Calculated properties

r2SCAN+rVV10 gives the reaction H(surface) + HCl(g) → Cl(surface) + H2(g) on H-terminated Si(100)-(2×1), one H per dimer atom, after substituting Cl for 0.8 H per nm² (1.18 nm² cell) (remark: this method missed its lab check on metals) a mean ΔE_rxn from zero up to this coverage of -0.85 eV.
r2SCAN+rVV10 predicts that the reaction 1/2 Cl2(g) → Cl(surface) on originally adsorbate-free β-Si₃N₄(101̄0) following uptake of 6.0 Cl atoms nm⁻² (1.32 nm² cell) (remark: not checked against measurements; a rebuilt layer, which a real surface needn't reach) has a mean ΔE_rxn from zero up to this coverage of -2.26 eV and a ΔEr averaged over the coverage interval starting at 4.5 nm⁻² and ending at this coverage of -1.17 eV.